- YSc₄In₃N₈ [P2/m], P_N (next to 4 In and 2 Sc), 1 of 16 replaced: HISS theoretical widest band gap in the vicinity of the Fermi level 2.067 eV, theoretical E_gap (HOMO-LUMO) 2.067 eV
- Na₄Cd₄P₂BiSb [Pm]: TASK (remark: doubtful: so small a gap may close between the k-points) photon energy at which the absorption coefficient reaches 10 μm⁻¹ 2.012 eV, reflectance R at λ = 589 nm 32.35 %, refractive index at 589 nm 3.533, k at 589 nm 0.587, refractive index at 193 nm 1.170, k at 193 nm 2.128
- Sr₂Au₄ZnAl₃ [P4̄m2], Ag_Au (site 2 of 3), 5% Ag-doped: r2SCAN+SOC D(E) averaged from about 0.4 eV below to about 0.4 eV above EF 0.460 states/eV per atom
- BaAuSn3 [I4mm], (100) surface, 7.5 Å film: r2SCAN+SOC (remark: doubtful: it includes the strain energy of another functional's geometry) surface energy σ 0.52 J/m²
- Pd₂Si [P31m], Fe_Pd (11-fold site), 1 of 18 replaced: DFT (r2SCAN) (remark: doubtful: it includes the strain energy of another functional's geometry) ΔE_sub 1.23 eV
- Ca₃W₂N₆ [I4/mmm]: DFT-LDA theoretical band gap 0.00 eV
- SrAu6Ga2 [C2/m]: r2SCAN-L D(E) averaged from about 0.4 eV below to about 0.4 eV above EF 0.338 states/eV per atom
- Ti3Co2Ga3 [P-62m], (10-10) surface, 17.1 Å film: DFT (r2SCAN) surface energy σ 2.47 J/m²
- Ag₇Cu₂(101̄0) [P3̄m1], 9.8 Å slab: hybrid DFT (HSE06) vacuum work function 4.15 eV
- Cd₆MgMnS₄Se₄ [P2/m]: PET-OMat-S (machine-learned potential) mean atomic volume 21.4 Å^3/atom
- Mg₂InN [R3̄m], Mg_In⁰, 28 atoms per supercell: SCAN D(E) averaged from about 0.4 eV below to about 0.4 eV above EF 0.230 states/eV per atom
- Ti₃InN [Cmmm], As_N, 1 of 6 replaced: r2SCAN+SOC D(E) averaged from about 0.4 eV below to about 0.4 eV above EF 0.657 states/eV per atom
- Fe₃RuZn₁₂ [Amm2]: HSE12s (remark: not the ground state) D(E) averaged from about 0.4 eV below to about 0.4 eV above EF 0.244 states/eV per atom, electron spin polarization in an energy window around EF 1.54 %, max. atomic spin moment ms 3.053 μB
- V₃Mo₂(112̄0) [R3̄m], 8.5 Å slab: MS-B86bl (remark: doubtful: it includes the strain energy of another functional's geometry) surface energy σ 2.84 J/m²
- KHBr2 [I4/mcm]: PET-MAD-S 1.6 (machine-learned potential) K0 14 GPa
- Mo₃Co₂NiSi₃(112̄0) [P3m1], 5.7 Å slab: DFT (PBEsol) surface energy σ 2.18 J/m²